Calculated properties

| formula | space group | system | method | remark | result |
|---|---|---|---|---|---|
| beta-Ga2O3(010) bearing 5.8 terminal OH/nm² and 5.8 bridging OH/nm² | - | etch step *Ga + *OH + HI(g) → *Ga-I + H2O(g) (HI turning OH into H2O), supercell cross-section 1.37 nm² | rev-vdW-DF2//r²SCAN+rVV10 | not checked against measurements; a barrierless path may exist; a higher saddle may lie on the way; the saddle covers only a later part of the step | activation barrier (from the start of the path) 0.19 eV; transition-state energy (relative to the separated reactants) -0.89 eV |
| c-BN | - | Mg substituting for B, net magnetization 2 μB (q = +1), 1 μB (q = 0) | HSE06 | from an extrapolated curve; such values missed their lab check | relaxation energy (charge +1, from the geometry of charge 0) 0.29 eV; Huang Rhys factor (charge +1, from the geometry of charge 0) 2.8 |
| TS3 for Si–O cleavage by H3PO4 in the SiO2 cluster model Si(OH)3-OSiH3 in aqueous solution | - | 6 further explicit waters, etchant at 1 mol/L, associative path; at this point: Si-O breaks | ωB97M-V/SMD//B3LYP-D4 | - | Si-O Wiberg bond order (bond to the leaving group) 0.19; intrinsic atomic orbital charge on the central Si 1.90 e; intrinsic atomic orbital charge on the leaving O -0.87 e |
| a-In-Zn-O (cation ratio In:Zn = 1:5) | - | Zn atom (bonded to 4 O; 2.29 Å from the defect) at an O vacancy holding two H (charge 0; as two H on metals; the missing O was bonded to 4 Zn; nearest metals Zn at 1.9 Å, Zn at 1.9 Å, Zn at 2.3 Å, Zn at 2.4 Å and Zn at 3.1 Å) | LAK on r²SCAN geometries | such values missed their lab check; a learned potential made the glass; the sign means little, as η is near 1 | quadrupole coupling C_Q of ⁶⁷Zn -26.1 MHz |
| near-interface V_Ga at SiO2/GaN(1-100) | - | 0.6 Å from interface 2 on the GaN side, at a site with 3 N and 1 O nearest neighbours | HISS | one site in one model; shallow levels aren't counted; includes a wider rearrangement of the stack; the carrier is trapped on other atoms nearby | stable charge with the Fermi level at the VBM of GaN 3 e; stable charge with the Fermi level at the CBM of GaN -3 e |
| OH⁻-induced splitting of In(OH)2(H2O)-AsH2 (InAs model cluster) at its In–As bond under aqueous conditions | - | 1 further explicit water, etchant at 1 mol/L, an alternative to the lowest path found, hydrolysis | ωB97M-V/SMD//B3LYP-D4 | this method missed its lab check; the metal has fewer neighbors than in many solids, so may react far more easily than its film; the metal may hold too few waters; with so few waters the barrier may be far off; ωB97M-V's barriers on metals are below measured ones | Gibbs energy barrier at 25 °C (largest rise from the reactants or any minimum reached first) 111.7 kJ/mol |
| SiH3Cl(ads) → SiH2Cl(ads) + H(ads) on Si-terminated PtSi(011), axes b < a < c, at an F precoverage of 5.1 nm⁻² | - | cell cross-section 1.58 nm^2 | rev-vdW-DF2 | this method missed its lab check on clean surfaces' barriers; any barrier to entering the layer is left out; the top lies below the separated reactants or products | energy of the transition state relative to the gas-phase reactant 0.10 eV |
| ferroelectric LiNbO3 | R3c | Rh substituting for Nb | r²SCAN with HSE06 band edges | less sure for a partly filled d or f shell; a lower state may be missing; the host's gap is unsure | transition level above valence band (-2/-3) 4.44 eV; transition level below conduction band (-2/-3) 0.59 eV |
| Nb3B4 | Immm | - | r²SCAN + Boltzmann transport | this method missed its lab check | phonon-limited resistivity at 295 K (along a) 7.84 μΩ cm; phonon-limited resistivity at 295 K (along b) 10.3 μΩ cm; phonon-limited resistivity at 295 K (along c) 11.3 μΩ cm; phonon-limited resistivity at 295 K (averaged over directions) 9.58 μΩ cm |
| 4H-SiC | P63mc | Zn substituting for Si, 4H structure, hexagonal Si lattice site, charge-neutral, spin moment 2 μ_B | HSE06 (partly with r²SCAN force constants) + T-matrix | not checked against measurements; leaves out scattering by the defect's spin or reorientation; rough, as its electronic state depends on the k-points | lowest resonant phonon-scattering frequency (sharp or broad, from the scattering phase shifts) 4.5 THz |
| SiH2I2* on Si-terminated tetragonal WSi2(112) with O* preadsorbed at 12.9 nm⁻² | - | cell cross-section 1.24 nm^2 | RPBE//rev-vdW-DF2 | the same calculation in rev-vdW-DF2 missed its lab check on clean surfaces; the surface itself rearranges; it may split as it lands; may include a further rebuilding of the surface; it binds differently on the clean surface | change in adsorption energy from the clean surface (positive if weaker) 0.14 eV |
| monoclinic (P21/c) Hf0.5Zr0.5O2 with Al on 6.25% of the cation sites and Ta on 6.25% of the cation sites | - | clamped to the polar phase's (001) plane at 0% biaxial strain, in its own lowest orientation, one quasi-random Hf14Zr14Al2Ta2O64 cell | r²SCAN | not checked against measurements | shortest edge of the pseudocubic cell 5.010 Å; middle edge of the pseudocubic cell 5.264 Å; longest edge of the pseudocubic cell 5.274 Å |
| RuOF4* dissociation to RuOF3* + F* on Zn/Ru(0001) with 15.7 Zn atoms/nm² | - | cell cross-section 1.02 nm^2 | harmonic transition-state theory on r²SCAN+rVV10//rev-vdW-DF2 | the same calculation in rev-vdW-DF2 missed its lab check on clean surfaces' barriers; the barrier may be far too high, as the path may not begin at the reactant's lowest pose; may be too fast, as any rise to the separated fragments isn't counted | log10 of the reaction probability per collision from the gas (300 °C) 0.0 |
| InAlP2 (P-4m2) with Se on 6.25% of the P sites (1.4×10²¹ cm⁻³) | - | ordered alloy, periodic array of neutral dopants, at the undoped r2SCAN lattice, no spin-orbit coupling | LAK on r²SCAN geometries | not checked against measurements; the sampled k-points may miss some valleys | Fermi level above the conduction band edge 0.353 eV |
| a-InGaZnO (In:Ga:Zn = 3:1:1) | - | O atom (bonded to 3 In and 2 Zn; to 3 In and 1 Zn without the defect; 3.70 Å from the defect) at an O vacancy holding one H (charge -1; as H on metal; the missing O was bonded to 2 In and 1 Ga; nearest metals In at 2.0 Å, Ga at 2.2 Å, In at 2.3 Å, In at 3.4 Å and Ga at 3.6 Å) | r²SCAN | not checked against measurements; a learned potential made the glass; metals trap two of the electrons, and in HSE06 such forms are almost never as stable as charge +1; without the cell's charged background, about 0.2 eV higher per unit of positive charge; with the core hole its sign may differ | initial-state O 1s binding-energy shift (relative to its element's mean in the defect-free film) -0.29 eV; initial-state O 1s binding-energy shift (relative to the same atom without the defect) -0.24 eV |
| α-Al2O3 | - | Mn substituting for Al, charge +1, spin 3/2, about C3 symmetry, nucleus: O with 3 Al at 1.88 to 2.02 Å and 1 Mn at 1.92 Å, 1.92 Å from the atom with the most spin, mean of 3 alike | HSE06 | - | principal ¹⁷O hyperfine value (smallest in size) -1.44 MHz; principal ¹⁷O hyperfine value (middle in size) -3.33 MHz; principal ¹⁷O hyperfine value (largest in size) 5.64 MHz; core-polarization part of the isotropic ¹⁷O hyperfine coupling -1.10 MHz |